With PBEsol ΔSCF on r²SCAN+rVV10 geometries, we obtain for a Xe atom (no bond to the surface) of reacted XeF2 (split into Xe (with no bond to the surface) and 2 × F (on Ge)) on Ge(100)-(2×1), with one OH and one H on each dimer, and every OH on the same side of the row (coverage 0.78 per nm²) (remark: its lab check passed, but had no case like this; other products may be lower) a Xe 3d5/2 core-level binding energy (CLBE, from the surface's pre-adsorption vacuum level, aligned to one measured peak) of 675.04 eV.